YNiGa(100) surface in Pnma, top layer a half layer of Y, then Ga; r2SCAN; work function Φ: 3.4 eV